We ran PET-OMAD-S (machine-learned potential) on Sn$_{2}$GeTe$_{4}$ in C2/m and found that its bulk modulus K is 41 GPa. We ran DFT-r2SCAN on YTi$_{3}$O$_{6}$ in R3 and found that its bulk modulus K is 200 GPa. We ran DFT-PBEsol on CaCo$_{2}$Sn$_{2}$ in I4/mmm and found that its bulk modulus K is 87 GPa. When Zr$_{2}$S in P$\bar{3}$m1 is calculated with DFT-PBEsol, the bulk modulus K is 128 GPa.